Cu5S4 (I-42m)
functional: DFT (r2SCAN)
ε′(633 nm): -1.5
imaginary part of the relative permittivity at 633 nm: 0.94

InAlVF6 (P312)
functional: r2SCAN+U
width of the fully spin-polarized energy window below the VBM: 2.02 eV
opposite-spin conduction band edge above the CBM: 0.04 eV

MgCdTeSe (Cc)
functional: r2SCAN+rVV10
conduction-band effective mass: 0.17 m₀

MnAlCr2Se6 (R3)
functional: DFT (r2SCAN)
N(EF): 0.33 per eV per atom

Sc2HfNiIr2Al3 (Amm2)
functional: DFT (r2SCAN)
Sc 3d contribution to N(EF) in states per eV per Sc atom: 0.68
Hf 5d contribution to N(EF) in states per eV per Hf atom: 0.70
Ni 3d contribution to N(EF) in states per eV per Ni atom: 0.43
Ir 5d contribution to N(EF) in states per eV per Ir atom: 0.38
Al 3p contribution to N(EF) in states per eV per Al atom: 0.48

Y2RuZnC (P4/mmm)
functional: DFT (r2SCAN)
single-crystal elastic constant C11: 225 GPa
single-crystal elastic constant C12: 28.4 GPa
single-crystal elastic constant C13: 46.6 GPa
single-crystal elastic constant C33: 401 GPa
single-crystal elastic constant C44: 48.5 GPa
single-crystal elastic constant C66: 36.8 GPa

NiPt15Zn4 (P4/mmm)
functional: DFT (r2SCAN)
V/N: 15 Å3/atom

Fr2MnBr5 (I4mm)
functional: r2SCAN+U+rVV10 shifted to the HSE06 gap
ordinary refractive index at 589 nm: 1.88
refractive index along the c axis at 589 nm: 1.55

Ba(BF4)F (Amm2)
functional: r2SCAN shifted to the HSE06 gap
RI (long-wavelength limit): 1.45
high-frequency dielectric constant ε∞: 2.11
index of refraction at 589 nm: 1.46
zero-frequency electronic birefringence Δn(0): 0.018
Δn(589 nm): 0.019
Abbe number (νd): 110

La2RhPt3Ga4 (P-4m2)
functional: DFT (r2SCAN)
CIELAB lightness L*: 77
color coordinate a*: 0.00
CIE 1976 b* coordinate: 3
C* value in CIELAB color space: 3

Ti5Ge3C (P63/mcm)
functional: DFT (r2SCAN)
remark: metallic, and in good metals electrons carry most of the heat
electronic thermal conductivity κe at 300 K estimated using the Wiedemann-Franz law: 9.8 W m-1 K-1
K/μ: 1.37
longitudinal acoustic velocity: 7.05 km s⁻¹
transverse sound velocity: 4.29 km s⁻¹
Debye-averaged speed of sound: 4.74 km s⁻¹
ΘD: 580 K
κph,min: 1.5 W m-1 K-1

KPbGaF6 (P312)
functional: r2SCAN shifted to the HSE06 gap+SOC
ordinary refractive index at 589 nm: 1.55
refractive index along the c axis at 589 nm: 1.51